Calculated properties

At the r²SCAN level, the (100) surface of Sr₃In₂Sn₂ [Immm, No. 71] (11.4 Å thick film) shows an electron work function of 3.73 eV.

At the SevenNet-l3i5 (machine-learned potential) level, Ca3Pt4Ga2 [C2/m] shows an atomic volume of 21.4 Å³/atom.